DFT results

HfN (space group P6₃/mmc) / DFT-LDA / DOS at the Fermi level: 0.269 states/eV per atom / average v_F: 4.907 10⁵ m/s
Ni₂GeSi (space group Pmc2₁), (010) surface plane, thickness t = 11.2 Å / DFT (PBE) (remark: doubtful) / DOS at the Fermi level: 0.586 states/eV per atom
fluorite-type CoSi₂ (space group Fm3̄m) / AM05 / DOS at the Fermi level: 0.349 states/eV per atom / average v_F: 7.459 10⁵ m/s
marcasite FeTe₂ (space group Pnnm), (010) surface plane, thickness t = 15.6 Å / DFT (PBEsol) (remark: doubtful) / DOS at the Fermi level: 0.564 states/eV per atom